Simulation summary

AlLu3O6 [R-3] was studied in r²SCAN, where its magnetization M equals 0.0 μB/atom.
Within rev-vdW-DF2, Ho2Te5 [Cmcm] (remark: 4f moments left out) is found to have a magnetization M of 0.0 μB/atom.
Within r²SCAN, Al3Zn [Pm-3m] is found to have a magnetization M of 0.0 μB/atom.
Pd3S2 [R32] was studied in r²SCAN, where its magnetization M equals 0.0 μB/atom.
Within r2SCAN+rVV10, AgZnGaSe3 [Cm] is found to have a magnetization M of 0.0 μB/atom.
Pr4Mg5Ge6 [Cmc21] was studied in r²SCAN (remark: 4f moments left out), where its magnetization M equals 0.0 μB/atom.
Within HSEsol, Cd3ZnO4 [Pmn21] is found to have a magnetization M of 0.0 μB/atom.
Within r2SCANh, Bi8Ca12Ge11O48Si [I-4] is found to have a magnetization M of 0.0 μB/atom.
Within HSE06, GeSe3Si [C2/m] is found to have a magnetization M of 0.0 μB/atom.
Within r2SCAN+rVV10, Ba3Sb4 [Fdd2] is found to have a magnetization M of 0.0 μB/atom.
Fe3MnSi8 [P4/mmm] was studied in r²SCAN (remark: the magnetic order is undecided), where its magnetization M equals 0.1 μB/atom.
Within r2SCAN+rVV10, In5LiO8 [F-43m] is found to have a magnetization M of 0.0 μB/atom.
Li2(BF4)F [I41/amd] was studied in r²SCAN, where its magnetization M equals 0.0 μB/atom.
LaRh3B2 [P6/mmm] was studied in r²SCAN, where its magnetization M equals 0.0 μB/atom.
Within r²SCAN, K4As2Se5 [P21/c] is found to have a magnetization M of 0.0 μB/atom.
Within r²SCAN, Ca3Ga4Ni4 [I-43m] is found to have a magnetization M of 0.0 μB/atom.